rev-vdW-DF2 run on α-cristobalite SiO₂(101) slab bearing 4.9 single silanols (≡Si-OH) per square nanometer of surface, band of the antisymmetric Si-O stretch of O bonded to two Si (mixed with the rock of CH3 bonded to N; one mode per cell) at the reacting site after the step O-H* + SiMe2(NMe2)2 → O-SiMe(NMe2)2* + CH4, cell covering 1.6 square nanometres (remark: such values missed their lab check in r2SCAN+rVV10; the product may have lower forms) finished: harm. freq. = 1086 cm⁻¹